First-principles data

1. CCHCHCO adsorbed on Ir(100): rev-vdW-DF2 minimum bond length from adsorbed-species carbon to surface iridium 1.99 Å, minimum bond length from adsorbed-species oxygen to surface iridium 2.14 Å, maximum C-C bond length within the adsorbate 1.46 Å, intra-adsorbate C–H bond length 1.09 Å, intra-adsorbate C–O bond length 1.27 Å